Formula, System, Functional, Remark, Result
reaction Ru(tmm)(CO)3* → Ru(CH2C(CH)CH2)(CO)3* + H* on Ru(0001) precovered with 3.8 NH per nm², "1.59 nm² cell, tmm: trimethylenemethane", harmonic transition-state theory on rev-vdW-DF2, "this method missed its lab check on clean surfaces' barriers; may be too fast, as any rise to the separated fragments isn't counted", "common logarithm of the reaction probability per surface collision from the gas phase at 300 °C, layer blocking not included 0.0"
surface reaction SiH4_ads → SiH3_ads + H_ads on Mo(110) with 1.7 × 10¹⁴ cm⁻² of preadsorbed (CH3)3CN, lateral cell area: 1.75 nm², harmonic transition-state theory on rev-vdW-DF2, this method missed its lab check on clean surfaces' barriers; no saddle was found on the path, "common logarithm of the reaction probability per surface collision from the gas phase at 300 °C, layer blocking not included 0.0"
decomposition of adsorbed Rh(acac)3 to adsorbed Rh(acac)2 and adsorbed acetylacetonate on the rhodium (111) surface precovered with 5.1 oxygen atoms per square nanometer, "1.57 nm² cell, acac: acetylacetonate", harmonic transition-state theory on RPBE//rev-vdW-DF2, "any barrier to entering the layer is left out; DFT didn't follow the whole path; may be too fast, as any rise to the separated fragments isn't counted", "common logarithm of the reaction probability per surface collision from the gas phase at 300 °C, layer blocking not included -41.6"
*AlH2Cl → *AlH2 + *Cl over Ir(111), -, harmonic transition-state theory on r2SCAN+rVV10//rev-vdW-DF2, "the same calculation in rev-vdW-DF2 missed its lab check on barriers; the barrier may be far too high, as the path may not begin at the reactant's lowest pose", log10 of the reactive sticking coefficient at 300 °C 0.0
breakdown of surface-bound Al(C2H5)3 to adsorbed Al(C2H5)2 and C2H5 fragments on Al-terminated θ-CuAl2(001) already covered by 1.1 × 10¹⁴ acac ligands/cm², "1.83 nm² cell, acac: acetylacetonate", harmonic transition-state theory on r2SCAN+rVV10//rev-vdW-DF2, "the same calculation in rev-vdW-DF2 missed its lab check on clean surfaces' barriers; may be too fast, as any rise to the separated fragments isn't counted", "common logarithm of the reaction probability per surface collision from the gas phase at 300 °C, layer blocking not included 0.0"